DFT results

GGA-PBE predicts that AuCuMn₂Sb₂ in No. 8 (+1% [001] uniaxial strain, lateral dimensions fixed) has a density of states within about 0.4 eV of the Fermi level of 0.352 states/eV per atom, a largest spin moment on one atom of 4.073 μB, an energy relative to the unstrained cell of 0.566 meV/atom and a uniaxial stress, positive in tension of 1.018 GPa. PBE+D3 predicts that In₂GaSb₃ in No. 20 has an energy relative to the I-4m2 order of -6.599 meV/atom. r²SCAN gives TaSbSe₅ in No. 107 a density of states within about 0.2 eV of the Fermi level of 0.424 states/eV per atom. PET-OMat-S (machine-learned potential) predicts that RuNi₂Ga in No. 225 (P = 8 GPa) has a volume of 12 Å³ per atom. r²SCAN predicts that rutile MnF₂ has a formation energy of -2.9 eV per atom. In experiments on it, the formation enthalpy is -803 kJ/mol (298 K). GGA-PBEsol predicts that Hf₂Ti₃MoN₆ in No. 8 has a formation energy of -1.6 eV per atom. LDA gives VPtS2Se2 in P2/m a net magnetic moment of 0.2 μB per atom. HSE predicts that YGaN₂ in No. 156 (ε_biax = +2.4% in the (0001) plane) has a computed smallest direct gap of 1.753 eV. PBEsol+D3 gives K2NiF4-type Sr₂SnO₄ in No. 139 a hole mass (harmonic mean over directions) of 1.323 m_e. GGA-PBEsol gives AlGa₅As₆ in No. 157 a formation energy of -0.3 eV per atom. GGA-PBEsol gives Pr₃InO in No. 221 a density of states within about 0.2 eV of the Fermi level of 5.093 states/eV per atom, a spin polarisation near the Fermi level of 88.83 % and a largest spin moment on one atom of 2.064 μB. PBEsol+U predicts that Ni6MnO8 in R-3m (+1% biaxial strain in the (0001) plane) has a net magnetic moment of 0.2 μB per atom.